DFT results

Ca₄GeBr₄ [C2/m] was studied in r2SCAN+rVV10, where its average atomic basin volume of calcium from Bader analysis equals 14.8 Å3, its average atomic basin volume of germanium from Bader analysis equals 44.7 Å3 and its average atomic basin volume of bromine from Bader analysis equals 41.0 Å3. Hg₂ReF₆ [P-31m] was studied in r2SCAN+rVV10, where its mean atomic volume equals 16.3 Å³ per atom. Within r2SCAN+rVV10 shifted to the HSE06 gap, BaPa₂S₆ [P-31m] is found to have a refractive index in the long-wavelength limit of 2.38, an optical dielectric constant of 5.66, a real part of the complex refractive index at 589 nm of 2.57, a static electronic birefringence of 0.197, a birefringence at 589 nm of 0.271 and an Abbe number of 7.9. Within DFT-r2SCAN, Mg2Ag2Bi [P4/mbm] is found to have a bare plasma frequency ωpl of 6.92 eV, a vF,rms of 9.81 ×10⁵ m/s, a product of resistivity and mean free path of 10.9 ×10⁻¹⁶ Ω m², a minimum plasma energy ħω_p of 6.55 eV, a largest principal plasma frequency of 7.61 eV and a resistivity scaling figure of merit ρλ for the best axis of 9.61 ×10⁻¹⁶ Ω m². K3DyAs2S8 [C2/c] was studied in r2SCAN+rVV10, where its stiffness matrix element C44 equals 8.0 GPa, its stiffness matrix element C55 equals 14.7 GPa, its stiffness matrix element C66 equals 10.3 GPa, its stiffness matrix element C15 equals 3.6 GPa, its stiffness matrix element C25 equals 1.8 GPa and its stiffness matrix element C35 equals 10.7 GPa. Rb₃K₂AgI₆ [C2/m] was studied in r2SCAN+rVV10, where its iodine 5p occupation number per atom equals 5.7 and its occupied I 5p band center relative to the valence band maximum equals -1.08 eV. Hf₃AuC [Cmcm] was studied in DFT-r2SCAN, where its width of the hyperbolic frequency range equals 0.00 eV and its ⟨ε2^inter⟩ (800–2500 nm) equals 32. Within DFT-r2SCAN, La3Sc2Sn3 [P63/mcm] is found to have a La–Sn nearest-neighbor distance of 3.20 angstrom and a Sc–Sc nearest-neighbor distance of 3.25 angstrom.